Calculated properties

formula & symmetry & functional & formation energy [eV per atom] \\
\hline
ScNaTe$_2$ & P-3m1, No. 164 & LDA & -1.21 \\